DFT results

WMoSTe3 in P3m1, neutral Mo vacancy, 24-atom cell, from the pure elements by r2SCAN+rVV10 => E$_{form}$ 3.95 eV
MgCd$_2$ZnS$_4$ in P3m1, V$_\text{Zn}^{×}$, 32 atoms per supercell, pure elements as reference by SevenNet-0 (machine-learned potential) => E$_{form}$ 3.47 eV
BaSrPI in R3m, neutral Ba vacancy, 28-atom cell, from the pure elements by SevenNet-l3i5+D3(BJ) (machine-learned potential) => E$_{form}$ 3.61 eV
BiSb3SeTe5 in Cm, neutral Li interstitial, 30-atom cell, from the pure elements by PBE (remark: doubtful: it includes the strain energy of another functional's geometry) => E$_{form}$ -0.54 eV
WMoS$_2$Se$_2$ in P-6m2, F$_\text{i}^{×}$, 24 atoms per supercell, pure elements as reference by LDA (remark: doubtful: it includes the strain energy of another functional's geometry) => E$_{form}$ 0.12 eV
Hf$_2$Zr$_2$NbN$_5$ in R3m, V$_\text{N}^{×}$ (next to 3 Nb and 3 Zr), 40 atoms per supercell, pure elements as reference by PBE => E$_{form}$ 2.17 eV
TaMoSe2Te2 in P3m1, neutral H interstitial, 24-atom cell, from the pure elements by rev-vdW-DF2 => E$_{form}$ -0.84 eV
MoP in P6$_3$/mmc, V$_\text{Mo}^{×}$ (site 1 of 2), Mo-rich limit, 32-atom supercell by LAK (remark: doubtful: it includes the strain energy of another functional's geometry) => E$_{form}$ 2.65 eV
SiO$_2$ in Fddd, V$_\text{O}^{×}$ (site 2 of 2), Si-rich limit, 36-atom supercell by r2SCAN (remark: doubtful: it includes the strain energy of another functional's geometry) => E$_{form}$ 1.41 eV
orthorhombic PdSe$_2$, V$_\text{Se}^{×}$, Se-rich limit, 24-atom supercell by SevenNet-l3i5 (machine-learned potential) (remark: doubtful: it includes the strain energy of another functional's geometry) => E$_{form}$ 0.45 eV
willemite-II Si$_3$N$_4$, N$_\text{i}^{×}$, N-rich limit, 28-atom supercell by MACE-MPA-0 (machine-learned potential) => E$_{form}$ 4.59 eV
Mo$_3$S$_4$SeTe in Cm, Te$_\text{i}^{×}$, 27 atoms per supercell, pure elements as reference by PET-OMat-S+D3(BJ) (machine-learned potential) => E$_{form}$ 4.62 eV
calcite-type InBO$_3$, V$_\text{In}^{×}$, 40 atoms per supercell, pure elements as reference by r2SCAN => E$_{form}$ 10.55 eV
MgGeN$_2$ in R-3m, V$_\text{Mg}^{×}$, 28 atoms per supercell, pure elements as reference by PBEsol => E$_{form}$ 5.24 eV
YB$_6$ in Pm-3m, V$_\text{Y}^{×}$, Y-rich limit, 28-atom supercell by PBEsol => E$_{form}$ 3.35 eV
MgCdZn$_2$O$_4$ in P3m1, V$_\text{O}^{×}$ (next to 1 Cd and 3 Zn), 32 atoms per supercell, pure elements as reference by revPBE (remark: doubtful: it includes the strain energy of another functional's geometry) => E$_{form}$ 3.26 eV
InGaSSe in P-6m2, V$_\text{Se}^{×}$, 32 atoms per supercell, pure elements as reference by SevenNet-l3i5+D3(BJ) (machine-learned potential) => E$_{form}$ 1.59 eV
Au3Ag3Sn2 in P-6m2, neutral Au vacancy, 24-atom cell, from the pure elements by PBEsol (remark: doubtful) => E$_{form}$ 0.24 eV
ScAlN$_2$ in P4/mmm, V$_\text{N}^{×}$ (next to 4 Al and 2 Sc), 32 atoms per supercell, pure elements as reference by MACE-MPA-0+D3(BJ) (machine-learned potential) => E$_{form}$ 2.24 eV
SnSi$_5$C$_6$ in P31m, V$_\text{C}^{×}$ (site 3 of 3), 36 atoms per supercell, pure elements as reference by SevenNet-l3i5+D3(BJ) (machine-learned potential) => E$_{form}$ 1.64 eV
Mo$_2$SSe$_3$ in P-6m2, Se$_\text{Mo}^{×}$ (site 2 of 3), 36 atoms per supercell, pure elements as reference by MACE-MPA-0+D3(BJ) (machine-learned potential) => E$_{form}$ 4.31 eV
HfZr3O8 in Amm2, neutral O vacancy (site 1 of 6), 24-atom cell, from the pure elements by PBE (remark: doubtful: it includes the strain energy of another functional's geometry) => E$_{form}$ 6.13 eV
TaPbS$_2$ in P6$_3$/mmc, V$_\text{S}^{×}$, 32 atoms per supercell, pure elements as reference by r2SCAN (remark: doubtful: it includes the strain energy of another functional's geometry) => E$_{form}$ 3.26 eV
GeSi$_3$ in P-4m2, V$_\text{Ge}^{×}$, Si-rich limit, 64-atom supercell by PBE (remark: doubtful: it includes the strain energy of another functional's geometry) => E$_{form}$ 3.30 eV
BaEuSi4 in P-3m1, neutral C interstitial, 24-atom cell, from the pure elements by SevenNet-l3i5 (machine-learned potential) => E$_{form}$ 1.55 eV
NbSi$_2$ in P3$_2$12, Si$_\text{Nb}^{×}$, Nb-rich limit, 27-atom supercell by RPBE (remark: doubtful: it includes the strain energy of another functional's geometry) => E$_{form}$ 5.10 eV
alpha-CuInSe$_2$, V$_\text{Cu}^{×}$, 32 atoms per supercell, pure elements as reference by MACE-MPA-0+D3(BJ) (machine-learned potential) => E$_{form}$ 0.02 eV
Ga4Te2SeS in P3m1, neutral S vacancy, 32-atom cell, from the pure elements by LDA (remark: doubtful: it includes the strain energy of another functional's geometry) => E$_{form}$ 3.43 eV
Al₂GaInN₄ in Cm, No. 8, point defect Gaᵢ⁰, supercell size: 32 atoms, reference: pure elements by optB88-vdW (remark: doubtful: it includes the strain energy of another functional's geometry) => E$_{form}$ 7.65 eV
Ge$_2$SiC in Pmn2$_1$, H$_\text{i}^{×}$, 32 atoms per supercell, pure elements as reference by LDA (remark: doubtful: it includes the strain energy of another functional's geometry) => E$_{form}$ 0.08 eV
Hf$_5$Si$_3$ in P6$_3$/mcm, H$_\text{i}^{×}$, Si-rich limit, 32-atom supercell by PBE => E$_{form}$ -0.22 eV
Sb$_6$SeTe$_8$ in Cm, Se$_\text{Sb}^{×}$ (site 2 of 4), 30 atoms per supercell, pure elements as reference by r2SCAN+D3(BJ) => E$_{form}$ 1.05 eV